First-principles data

formula  symmetry  case  method  remark  E_form [eV]
MgO16W4Zn3  P2  neutral oxygen vacancy (VO) (site 1 of 8), 24-site supercell, all Δμ = 0 relative to the elemental phases  HSE06  doubtful: it includes the strain energy of another functional's geometry  5.7
Cd3Hg3S5Te  Cm  neutral sulfur vacancy (VS) (site 3 of 3), 36-site supercell, all Δμ = 0 relative to the elemental phases  HSE06  doubtful: it includes the strain energy of another functional's geometry  2.1
Au4Pt  I4/m  neutral gold vacancy (VAu), supercell size: 30 atoms, chemical potential limit: Pt-rich  r2SCAN  -  0.7
Al3HfIr4  P4/mmm  neutral iridium vacancy (VIr), 32-site supercell, all Δμ = 0 relative to the elemental phases  PBEsol  -  2.0
Hf2TiS5Se  -  neutral Se-on-S antisite (site 2 of 5) in a sheet, 27-atom cell, from the pure elements  HSE06  doubtful: it includes the strain energy of another functional's geometry  0.3
CaInMg  I4/mmm  neutral indium vacancy (VIn), 30-site supercell, all Δμ = 0 relative to the elemental phases  HSE06  doubtful: it includes the strain energy of another functional's geometry  0.9
TaSn2  I4/mcm  neutral Sn-on-Ta antisite, 24-atom cell, Sn-rich  optPBE-vdW  doubtful: it includes the strain energy of another functional's geometry  1.0
Pt5SSe4Te5  P3m1  neutral tellurium vacancy (VTe) (site 4 of 5), 45-site supercell, all Δμ = 0 relative to the elemental phases  optB88-vdW  doubtful: it includes the strain energy of another functional's geometry  1.0